Computed values

formula & theory & result \\
\hline
Fm-3m Au(111) on Pm-3m TiTc(111) & r2SCAN+rVV10 & work of separation per unit area 3.58 J m⁻²; shortest interatomic distance across the interface 2.62 Å; CPD 1.42 eV \\
LaSF(001) [P4/nmm]/SnTe(100) [Fm-3m] interface & r2SCAN+rVV10 with HSE06 band edges & valence-band offset (film minus the substrate) -2.62 eV; conduction-band offset (film minus the substrate) -0.523 eV \\